DFT results

[DFT-HSE06] bixbyite In2O3, Zr_In-F_i associate, charge +1, spin 1/2, on the In site with 6 O at a mean 2.19 Å, about C1 symmetry, nucleus: In with 6 O at 2.11 to 2.24 Å, 4.62 Å from the atom with the most spin (remark: a lower, rearranged state exists; the isotropic part lacks core polarization): principal ¹¹⁵In hyperfine value (smallest in size) = -24.4 MHz, principal ¹¹⁵In hyperfine value (middle in size) = -28.1 MHz, principal ¹¹⁵In hyperfine value (largest in size) = -28.4 MHz